* reaction Rh(acac)3* → Rh(CH3C(O)CHC(CH2)O)(acac)2* + H* on Rh(111) precovered with 3.8 NH per nm², 1.57 nm² cell, acac: acetylacetonate: harmonic transition-state theory on RPBE//rev-vdW-DF2 (remark: any barrier to entering the layer is left out; may be too fast, as any rise to the separated fragments isn't counted) log10 of the probability of reaction per impinging gas molecule at 300 °C, provided the layer does not block it -35.1
* H2O* decomposition to OH* + H* over Ru(0001) in the presence of coadsorbed ethylcyclopentadienyl (EtCp) at 1.9 nm⁻², A = 1.59 nm²: harmonic transition-state theory on r2SCAN+rVV10//rev-vdW-DF2 (remark: the same calculation in rev-vdW-DF2 missed its lab check on clean surfaces' barriers; any barrier to entering the layer is left out) log10 of the probability of reaction per impinging gas molecule at 300 °C, provided the layer does not block it -1.9
* surface reaction HCl_ad → Cl_ad + H_ad on Mo(110) in the presence of 10.7 preadsorbed O per nm², A = 1.12 nm²: harmonic transition-state theory on optB88-vdW//rev-vdW-DF2 (remark: the same calculation in rev-vdW-DF2 missed its lab check on clean surfaces' barriers; the layer has a lower arrangement that the search missed; any barrier to entering the layer is left out; the saddle is mainly another motion than the bond's breaking) log10 of the probability of reaction per impinging gas molecule at 300 °C, provided the layer does not block it -0.3
* reaction HF* → F* + H* on Si-terminated tetragonal MoSi2(112) precovered with 14.5 F per nm², A = 1.24 nm²: harmonic transition-state theory on optB88-vdW//rev-vdW-DF2 (remark: the same calculation in rev-vdW-DF2 missed its lab check on clean surfaces' barriers; the layer has a lower arrangement that the search missed; the surface itself rearranges; the layer rearranges into a higher form than its reference, and a lower one may exist; may include a further rebuilding of the surface) log10 of the probability of reaction per impinging gas molecule at 300 °C, provided the layer does not block it -7.9
* reaction Ir(EtCp)(chd)* → Ir(cyclo[C(CHCH3)CHCHCHCH])(chd)* + H* on Ir(111) precovered with 5.0 O per nm², 1.61 nm² cell, chd: 1,3-cyclohexadiene: harmonic transition-state theory on r2SCAN+rVV10//rev-vdW-DF2 (remark: the same calculation in rev-vdW-DF2 missed its lab check on clean surfaces' barriers; any barrier to entering the layer is left out; may be too fast, as any rise to the separated fragments isn't counted) log10 of the probability of reaction per impinging gas molecule at 300 °C, provided the layer does not block it 0.0